DFT-PBE gives the (100) facet of rutile ruthenium dioxide (thickness t = 6.7 Å) a density of states within about 0.2 eV of the Fermi level of 0.702 states/eV per atom.
rev-vdW-DF2 gives an ultrathin sheet of FeC₂N₂S₂ (space group #12) (1L nanosheet) a density of states within about 0.2 eV of the Fermi level of 0.443 states/eV per atom, a spin polarisation near the Fermi level of -87.06 % and a largest spin moment on one atom of 3.374 μB.
r2SCAN+rVV10 predicts that the (100) facet of Cu₂As (space group #129) (thickness t = 7.5 Å) has a density of states within about 0.2 eV of the Fermi level of 0.502 states/eV per atom.
DFT (r2SCAN) predicts that a (110)-oriented film of aluminum (film thickness ~7 Å) has a density of states within about 0.2 eV of the Fermi level of 0.374 states/eV per atom.
r2SCAN+rVV10 predicts that a sheet of MoReS3Se (space group Pmn21) (2 layers) has a density of states within about 0.2 eV of the Fermi level of 0.439 states/eV per atom.
DFT (r2SCAN) gives TiSSe (space group #186) (remark: doubtful) a density of states within about 0.2 eV of the Fermi level of 0.125 states/eV per atom.
DFT-PBEsol predicts that the (010) facet of CuAl₃ (space group #12) (thickness t = 7.0 Å) has a density of states within about 0.2 eV of the Fermi level of 0.413 states/eV per atom.
optB88-vdW gives the (100) facet of Pd₂PtCo₃O₆ (space group #12) (thickness t = 12.7 Å) a density of states within about 0.2 eV of the Fermi level of 0.415 states/eV per atom.